Computed values

When one Kr atom in Si3N4 glass (diffusion bottleneck of a single cell, in an Si7N7 ring, centered 1.59 Å from the closest atom of the guest-free glass, closest contact d(Kr–N) = 2.48 Å) is calculated with rev-vdW-DF2 on r2SCAN+rVV10 geometries (remark: not checked against measurements; a learned potential made the glass; bonds of the glass change), the energy barrier for permeation from the gas phase to the highest saddle point on the most favourable path through the glass is 9.27 eV and the overall diffusion barrier along the optimal minimum-energy path (MEP) through the glass, referenced to the lowest-energy site is 7.39 eV. We ran LAK on CaNiGa2 (No. 63) (r²SCAN geometry, a < c < b setting) and found that its ballistic conductance per unit area across the (111) plane is 0.615 ×10¹⁵ S/m². We ran ωB97X-D3(BJ) on gaseous NbFCl2⁺ (doublet, cation of: dichlorofluoroniobium) and found that its vibrational wavenumber in the harmonic approximation (mode 1 out of 6, lowest first) is 55 cm⁻¹, its vibrational wavenumber in the harmonic approximation (mode 2 out of 6, lowest first) is 117 cm⁻¹, its vibrational wavenumber in the harmonic approximation (mode 3 out of 6, lowest first) is 161 cm⁻¹, its vibrational wavenumber in the harmonic approximation (mode 4 out of 6, lowest first) is 483 cm⁻¹, its vibrational wavenumber in the harmonic approximation (mode 5 out of 6, lowest first) is 531 cm⁻¹ and its vibrational wavenumber in the harmonic approximation (mode 6 out of 6, lowest first) is 788 cm⁻¹. When Y2Ni2In (P4/mbm) (r2SCAN structure) is calculated with r²SCAN, the ⟨v_F⟩ is 4.51 ×10⁵ m/s. We ran r2SCAN+rVV10 on a SrRuO3/t-BaTiO3 (P4mm)/SrRuO3 (001) junction with RuO2-terminated electrodes at zero bias (short circuit) (21 cation planes thick, ending in BaO, cubic perovskite SrRuO3 strained to fit the film, abrupt single-domain model, planes counted from the interface that the polarization points away from) (remark: not checked against measurements) and found that its out-of-plane polar cation–anion displacement δ_z in cation plane 7 is 0.08 Å, its out-of-plane polar cation–anion displacement δ_z in cation plane 8 is 0.10 Å, its out-of-plane polar cation–anion displacement δ_z in cation plane 9 is 0.08 Å, its out-of-plane polar cation–anion displacement δ_z in cation plane 10 is 0.10 Å, its out-of-plane polar cation–anion displacement δ_z in cation plane 11 is 0.08 Å and its out-of-plane polar cation–anion displacement δ_z in cation plane 12 is 0.10 Å. We ran LDA on a 3-layer stack of BN in Ab Bc Ab stacking (atomic planes listed from the bottom, A/B/C for anions and a/b/c for cations) (remark: not checked against measurements) and found that its van der Waals gap between the facing atomic planes of layers 1 and 2 from the bottom is 3.226 Å and its van der Waals gap between the facing atomic planes of layers 2 and 3 from the bottom is 3.226 Å. When Ti(NMe2)4 adsorbed on bare Co(0001) (associative (non-dissociative) adsorption at 0.68 nm⁻²) is calculated with r2SCAN+rVV10, the distortion energy of the surface on adsorption is 0.66 eV, the adsorbate contribution to the deformation energy is 1.41 eV, the E_int between the deformed adsorbate and surface is -4.52 eV and the E_ads,nl (nonlocal dispersion part of the adsorption energy) is -1.28 eV. When WNiP (No. 189) (r2SCAN-relaxed structure) is calculated with LAK + Boltzmann transport with a constant mean free path (remark: not checked against measurements), the three-axis average of the transverse orbital MR at a field-mean free path product of 100 T nm is 0.86 %, the three-axis average of the transverse orbital MR at a field-mean free path product of 1000 T nm is 28 %, the orbital Δρ/ρ (B ∥ I, three-axis average, Bℓ = 100 T nm) is 0.30 % and the orbital Δρ/ρ (B ∥ I, three-axis average, Bℓ = 1000 T nm) is 7.6 %. When the gas-phase reaction Co(EtCp)2 → Co(EtCp) + EtCp is calculated with a collision-limit estimate on ωB97M(2)//PBE0-D3(BJ) with Lindemann falloff (remark: not checked against measurements; far from the other functionals; a ground state's spin is unsure), the log₁₀ k_ub (s⁻¹), upper bound at T = 300 °C and p(N2) = 100 Pa is -21.2. When the aqueous cleavage of the Si-Si bond of SiH3-SiH3 (a cluster model of silicon) by acid hydrolysis with H3O⁺ (3 further explicit waters, etchant at 1 mol/L, direct path with no adduct) is calculated with LC-ωPBE-D3(BJ)/SMD//B3LYP-D4 (remark: this method missed its lab check; probably too high, as the hydronium must stay beside the bond), the Gibbs energy of activation at 25 °C taken as the largest increase from the reactants or any preceding minimum is 180.9 kJ/mol and the log10 k (Eyring, per bond, k in s⁻¹, 25 °C, 1 M etchant) is -18.9. When the gas-phase dissociative electron attachment e⁻ + C2F5CN → C2F5 + CN⁻ (parent molecule: pentafluoropropionitrile) is calculated with r2SCAN-D4//ωB97X-D3(BJ) (remark: not checked against measurements), the thermochemical threshold at 0 K is 0.74 eV. When a surface Ti atom (bonded to 5 N, and to F of the adsorbate; 0.1 Å below the adsorbate-free surface's top heavy atom; one of 2 alike) beside reacted octafluorocyclobutane (split into C4F6 (on Ti) and 2 × F (on Ti)) on clean (100) surface of TiN (areal coverage of 0.86 per square nanometer) is calculated with RPBE ΔSCF on r2SCAN+rVV10 geometries (remark: its lab check passed, but had no case like this; other products may be lower), the Ti 2p3/2 chemical shift referenced to the substrate's own Ti 2p3/2 line is 0.10 eV. We ran PBEsol + Boltzmann transport on H adatom on CsCl-type RhAl(110), one per surface cell (simulation cell covering 100 Å² of surface) (remark: the same calculation in r2SCAN missed its lab check on pure metals; a wider cell would probably scatter more) and found that its 1 - p (0 for a specular surface) is 0.112, its resistivity size-effect coefficient per surface, Δρ × t, thick-film limit, average over current directions is 3.10 μΩ cm nm, its (ρ − ρ_bulk)·d per surface of a thick film, current parallel to [001] is 2.29 μΩ cm nm, its (ρ − ρ_bulk)·d per surface of a thick film, current parallel to [1-10] is 3.87 μΩ cm nm, its diffuse-scattering cross-section of a single defect is 1.0 Å² and its Δ(ρd) at 1 defect/nm², relative to the clean surface is 0.27 μΩ cm nm. When the reactant complex of the gas-phase oxidative addition Ru(C6H6) + SiH2Cl2 → Ru(SiH2Cl)(C6H6)Cl (triplet) is calculated with r2SCAN-D4//ωB97X-D3(BJ) (ωB97X-V for some structures) (remark: not checked against measurements), the relative enthalpy at 298 K (vs. separated reactants) is -10.0 kJ/mol. When the surface reaction cyclo[C(CH2CH3)(SiH3)CHCHCHCH](ads) → EtCp(ads) + SiH3(ads) on NiSi2(111) with Si termination is calculated with harmonic transition-state theory on rev-vdW-DF2 (remark: this method missed its lab check on barriers), the log10(k_f/s⁻¹) at 200 °C is 5.3, the log10(k_f/s⁻¹) at 300 °C is 6.7, the log10(k_f/s⁻¹) at 400 °C is 7.8, the common logarithm of the rate constant of the back reaction in s⁻¹ per site, at 300 °C and unit coverages is -2.6 and the log10 of the reaction probability per incident gas molecule at 300 °C is -4.6. We ran ωB97M-V/SMD//B3LYP-D4 with 12 explicit outer waters on the aqueous [In(CN)(H2O)6]²⁺ ion (pentagonal bipyramidal, singlet, ligand bound by 1 C; ligand, in any protonation state: cyanide) and found that its total IAO charge on the outer water molecules is 0.71 e. When an O atom (bonded to 2 In and 1 Ga; 3.70 Å from the defect) at interstitial H (charge -1; as H on metal; nearest metals Ga at 1.8 Å, In at 2.0 Å, Ga at 2.9 Å, In at 2.9 Å and In at 3.0 Å) in InGaZnO4 in the amorphous phase is calculated with HSE06 on r2SCAN geometries (remark: such values missed their lab check; a learned potential made the glass; usually not the lowest form at this charge), the C_Q(¹⁷O) is 3.58 MHz. When chain-C6 adsorbed on Al/Sc-terminated Al3Sc(111) (chain-C6: a chain of bare carbon atoms) is calculated with rev-vdW-DF2 (remark: this method missed its lab check), the formation energy w.r.t. CH4(g) + H2(g) is 10.13 eV. We ran r2SCAN+rVV10 on a 3-atom Mg cluster on Cu(111) (lowest heaped or upright form) (remark: the program warned about an electronic state) and found that its min. d(Mg–Mg), intracluster is 2.99 Å, its minimum distance to surface Cu atoms is 2.58 Å, its Bader net charge on the supported cluster (positive = electron-deficient) is 1.14 e, its sum of the Hirshfeld spin moments of the cluster atoms is 0.1 μ_B and its binding energy of the cluster to the surface, relative to the free cluster in the same frozen geometry (positive if bound) is 2.72 eV. We ran r²SCAN on a C interstitial defect (C_i) in OsAl (No. 221) (lowest-energy site, C coordinated by 2 Al and 4 Os) (remark: rough, from a coarse k-mesh) and found that its relaxation volume is 7.7 Å3. When Zn at the Cu/TaN coincidence phase boundary, (111) plane of Cu against the N-terminated (0001) plane of WC-type TaN (one solute per 0.66 nm² of interface, lattice-matched at 4:3 surface cells with a 30° twist, mismatch strain of -0.6% and -0.6% taken up by TaN) is calculated with GGA-PBEsol (remark: not checked against measurements; an idealized interface, with no sites tried inside the TaN), the E_seg at the most favorable segregation site, relative to a substitutional site in bulk Cu (negative if bound) is -0.05 eV. We ran ωB97M-V//ωB97X-D3(BJ) on the gas-phase dissociation RhCp⁻ → Rh⁻ + Cp (remark: not checked against measurements; an atom's spin-orbit lowering may be too small) and found that its energy of dissociation at 0 K is 2.80 eV. When the reaction O-H* + HfI4 → O-HfI3* + HI at a full inhibitor layer of butylphosphonic acid (bound by BuPO3H2 + OH* → PC4H10O3* + H2O; 3.4 per nm²), less one molecule per cell, on amorphous SiO2 with 4.1 OH/nm² (slab cell with a surface area of 1.45 nm²) is calculated with HSE06-D3(BJ)//r2SCAN+rVV10 (remark: not checked against measurements; one patch of a glass that a learned potential made; the separated products may be too high; the slab has a lower form), the reaction energy including product desorption, relative to the separated reactants is -1.03 eV. When one Ti atom on free-standing monolayer 1H-TaS2 with one S vacancy in the upper face is calculated with rev-vdW-DF2 (remark: not checked against measurements), the energy barrier for penetration through the sheet from above, measured from the landing site is 2.39 eV and the activation energy for passing through the sheet from below, starting from the landing site is 2.39 eV. We ran r2SCAN+rVV10 on the polar Pca2₁ phase of ZrO2 with 6.25 cat.% Tb and compensating vacancies on 1.56% of O sites (zero external stress, random alloy modelled by one Zr30Tb2O63 SQS) and found that its mean static relative permittivity at constant strain is 26.3, its static dielectric constant along the long a axis at fixed strain is 21.2, its ε_22(0), electronic plus ionic, at fixed strain is 26.7 and its ε_c at fixed strain (static, polar axis) is 30.9. When the elementary step Al(C2H5)2F* → Al(C2H5)2* + F* at the Al/Ir-terminated (110) surface of IrAl is calculated with rev-vdW-DF2 (remark: this method missed its lab check), the reaction barrier measured from the adsorbed reactant is 1.09 eV and the E_TS − E(gas-phase reactant) is -1.17 eV. We ran r2SCAN on HSE06 geometries on substitutional Sb next to a C interstitial defect (Sb_Si–C_i) in Si (elemental silicon) (charge 0, spin 1/2, about Cs symmetry, nucleus: Si with 4 Si at 2.34 to 2.36 Å, 5.69 Å from the atom with the most spin, mean of 2 alike) and found that its local spin population from Voronoi analysis is 0.011 electrons. When ThCr2Si2-type ScCo2Si2 (single-crystalline, (111) top surface, I ∥ [1-10], specularity parameter p = 0 at all surfaces) is calculated with r2SCAN + a Boltzmann size-effect model (remark: not checked against measurements; its bulk resistivity comes from a calculation that missed its lab check), the square-wire resistivity at 295 K and 5 nm linewidth is 57.0 uOhm cm, the square-wire resistivity at 295 K and 10 nm linewidth is 37.7 uOhm cm and the square-wire resistivity at 295 K and 20 nm linewidth is 27.8 uOhm cm. When the etch step (*Si)2(*SiF)GeF + F(g) → (*Si)2GeF2 + *SiF• (F• breaking the Ge-Si dimer bond, from the Ge side) on Si0.5Ge0.5(100)-(2×1), with one F on each dimer atom (at a site where one Ge atom starts bonded to F at 1.74, Si at 2.40, Si at 2.41, Si at 2.46 Å, 1.22 nm² cell) is calculated with r2SCAN+rVV10 (remark: one random arrangement of the alloy), the zero-point vibrational energy correction to the reaction energy, separated reactants to product is 0.04 eV. When a surface Si atom (bonded to 3 Co and 3 Si, and to F of the adsorbate; level with the adsorbate-free surface's top heavy atom) beside reacted SiF4 (split into F3Si (on Co) and F (on Si)) on clean CoSi2(111) surface with Si–Co–Si trilayer termination (areal coverage of 0.91 per square nanometer) is calculated with RPBE ΔSCF on r2SCAN+rVV10 geometries (remark: its lab check passed, but had no case like this; other products may be lower), the Si 2p3/2 BE (vs. E_F, one-point calibration to experiment) is 99.86 eV and the Si 2p3/2 chemical shift referenced to the substrate's own Si 2p3/2 line is 0.37 eV. When the reaction Al(HCOO)3* → Al vacancy + Al(HCOO)3(g) at a top Al atom (originally bonded to 2 O and 2 F) on amorphous Al2O3 with 7.2 F per nm² (1.11 nm² cell) is calculated with ωB97M-V//r2SCAN+rVV10 (remark: not checked against measurements; one patch of a glass that a learned potential made; the surface is metastable, as it has a lower form), the ΔE_des of the etch product is 3.45 eV. When the reaction Te (adatom) + As (top layer) → Te (top layer) + As (adatom) (an adatom's exchange into the top layer) on clean InAs(110) surface (lateral cell area of 1.57 nm²) is calculated with transition-state theory on RPBE//r2SCAN+rVV10 (remark: not checked against measurements; a lower path may exist), the lg(k/s⁻¹) at 400 °C is 4.4, the lg(k/s⁻¹) at 550 °C is 5.8 and the lg(k/s⁻¹) at 700 °C is 6.9.